DFT results

- Hg3Sn3Se2Te4 (C2/m, No. 12), C2/m site ordering, fraction of unlike pairs = 33%: MS0 density of states within about 0.4 eV of the Fermi level 0.417 states/eV per atom
- Hf4CN2 (P1), P1 order with 75% unlike pairs: GGA-PBEsol density of states within about 0.4 eV of the Fermi level 0.284 states/eV per atom, energy relative to the C2/m order -19.43 meV/atom
- GeSn3S6Te2 (P3m1, No. 156), +2.25% shear, axes [11-20] and [1-100]: rev-vdW-DF2 (remark: doubtful: the average over energy may be far from the value at the Fermi level itself, and can even change the other way) density of states within about 0.4 eV of the Fermi level 0.351 states/eV per atom
- CrMo2WC4 (Imm2, No. 44), Imm2 site ordering, fraction of unlike pairs = 44%: r²SCAN density of states within about 0.4 eV of the Fermi level 0.246 states/eV per atom, energy relative to the Amm2 order -0.157 meV/atom
- TiNi (P31m, No. 157), at 8 GPa: GGA-PBEsol density of states within about 0.4 eV of the Fermi level 1.125 states/eV per atom, largest spin moment on one atom 0.001 μB
- WCeO4 (C2/c, No. 15): PBEsol+SOC density of states within about 0.4 eV of the Fermi level 1.383 states/eV per atom, largest spin moment on one atom 0.496 μB, largest orbital moment on one atom, in size 0.496 μB
- Pt2Ta2S6TeSe (Cm, No. 8): GGA-PBEsol density of states within about 0.4 eV of the Fermi level 0.366 states/eV per atom
- Ti3TaMn4 (C2/m): AM05 density of states within about 0.4 eV of the Fermi level 1.097 states/eV per atom
- Fe6MoTi5 (Immm, No. 71), +3.6% uniaxial strain parallel to [100]: GGA-PBEsol density of states within about 0.4 eV of the Fermi level 0.851 states/eV per atom, spin polarisation near the Fermi level 31.35 %, largest spin moment on one atom 0.561 μB, energy relative to the unstrained cell 9.620 meV/atom, uniaxial stress, positive in tension 7.306 GPa
- Ta4Sn4TeSe3 (I4mm, No. 107): r²SCAN+SOC density of states within about 0.4 eV of the Fermi level 0.407 states/eV per atom
- RhCuZrMg (P-42m, No. 111): r²SCAN density of states within about 0.4 eV of the Fermi level 0.586 states/eV per atom, shear modulus (Hill average) 42.27 GPa, Young's modulus (Hill average) 113.6 GPa, elastic constant C11 161.9 GPa, elastic constant C12 105.4 GPa, elastic constant C13 97.74 GPa
- Ni3PdZr2HfAs4 (Pm, No. 6): HSE density of states within about 0.4 eV of the Fermi level 0.162 states/eV per atom